Simulation summary

According to rev-vdW-DF2, a 2D sheet of trigonal PdSeS in #156 (3 layers thick) has a density of states within about 0.2 eV of the Fermi energy of 0.422 states/eV per atom.
At the optB88-vdW level, a (010) slab of monoclinic tungsten phosphide WP2 in #12 (t_film = 9.4 Å) shows a density of states within about 0.2 eV of the Fermi energy of 0.447 states/eV per atom.
At the DFT-PBEsol level, a (110) slab of fcc RuH (t_film = 11.2 Å) shows a density of states within about 0.2 eV of the Fermi energy of 0.700 states/eV per atom.
According to r2SCAN+rVV10, La3Pd2NiSn3 in P-62m has a density of states within about 0.2 eV of the Fermi energy of 0.267 states/eV per atom.
According to DFT-PBEsol, a (10-10) film of Nb4V2C3 (about 9 Å thick ({11-20} on the underlying hexagonal axes)) has a density of states within about 0.2 eV of the Fermi energy of 0.690 states/eV per atom.
According to DFT-r2SCAN, a (11-20) film of CTa2 (about 8 Å thick, with Sc for the outermost Ta) has a density of states within about 0.2 eV of the Fermi energy of 0.762 states/eV per atom.
According to DFT-PBEsol, a (100) slab of monoclinic Mn-Fe-Ni compound MnFe5Ni6 in #12 (t_film = 12.2 Å) has a density of states within about 0.2 eV of the Fermi energy of 1.011 states/eV per atom, a spin polarization P close to the Fermi level of -26.82 % and a maximum local spin moment of 2.834 μB.
At the DFT (LDA) level, a (100) slab of orthorhombic Cr-Ru compound CrRu2 in #62 (t_film = 7.7 Å) shows a density of states within about 0.2 eV of the Fermi energy of 1.182 states/eV per atom.
According to DFT-HSE06, a (101) slab of tetragonal Sc-Pd-Zn compound Sc5Pd4Zn in #123 (t_film = 9.6 Å) has a density of states within about 0.2 eV of the Fermi energy of 0.475 states/eV per atom.
At the DFT-PBEsol level, monoclinic V-Mo compound VMo2 in #12 shows a density of states within about 0.2 eV of the Fermi energy of 0.547 states/eV per atom, a G_VRH of 106.1 GPa, an E_Hill of 279.6 GPa, an isotropic Poisson ratio (VRH) of 0.318, a polycrystalline longitudinal elastic wave velocity v_l of 6.542 km/s and a S-wave velocity of the polycrystalline material of 3.382 km/s.
At the DFT (LDA) level, a 2D sheet of monoclinic VSCl in #12 (1L nanosheet) shows a density of states within about 0.2 eV of the Fermi energy of 0.779 states/eV per atom, a spin polarization P close to the Fermi level of -2.53 % and a maximum local spin moment of 0.093 μB.
According to r2SCAN+rVV10, tetragonal scandium nickel aluminum nitride ScNiAlN in #129 has a density of states within about 0.2 eV of the Fermi energy of 0.375 states/eV per atom.
According to DFT-HSE06, a (110) slab of tetragonal Nb-Ag compound Nb3Ag2 in #139 (t_film = 7.1 Å) has a density of states within about 0.2 eV of the Fermi energy of 0.554 states/eV per atom.
At the HSE03 level, MgCuAs in P3m1 shows a density of states within about 0.2 eV of the Fermi energy of 0.089 states/eV per atom.
At the DFT (LDA) level, a (101) slab of tetragonal W-Ru-Al compound WRu3Al2 in #123 (t_film = 11.4 Å) shows a density of states within about 0.2 eV of the Fermi energy of 0.639 states/eV per atom.
According to r2SCAN-L, a (0001) slab of AsTe2 (film thickness ~11 Å) has a density of states within about 0.2 eV of the Fermi energy of 1.106 states/eV per atom.
At the DFT-PBEsol level, a (100) slab of tetragonal lanthanum nickel silicide LaNi2Si2 in #129 (t_film = 4.0 Å) shows a density of states within about 0.2 eV of the Fermi energy of 0.713 states/eV per atom.
According to DFT-r2SCAN, hexagonal hafnium gallium phosphide Hf6GaP2 in #189 has a density of states within about 0.2 eV of the Fermi energy of 0.246 states/eV per atom.
At the DFT-HSE06 level, a (10-10) slab of hexagonal Nb in #194 (t_film = 9.4 Å) shows a density of states within about 0.2 eV of the Fermi energy of 0.896 states/eV per atom.
According to DFT-r2SCAN, a (101) slab of tetragonal Nb-V-W compound Nb5VW4 in #123 (t_film = 9.4 Å) has a density of states within about 0.2 eV of the Fermi energy of 0.947 states/eV per atom.
At the DFT-r2SCAN level, a (110) slab of tetragonal La-Zn compound La8Zn in #139 (t_film = 7.5 Å) shows a density of states within about 0.2 eV of the Fermi energy of 1.347 states/eV per atom.
At the HSEsol level, tetragonal Fe-Pt-Ni compound Fe2Pt3Ni in #123 shows a density of states within about 0.2 eV of the Fermi energy of 0.433 states/eV per atom, a spin polarization P close to the Fermi level of -50.28 % and a maximum local spin moment of 3.502 μB.
According to DFT-r2SCAN, the (110) surface of PdCuZnAl in P4mm (12.9 Å film) (remark: doubtful) has a density of states within about 0.2 eV of the Fermi energy of 0.299 states/eV per atom.
According to DFT-HSE06, a (101) slab of tetragonal Sc-Ir-Zn compound Sc5IrZn4 in #123 (t_film = 12.8 Å) has a density of states within about 0.2 eV of the Fermi energy of 0.482 states/eV per atom.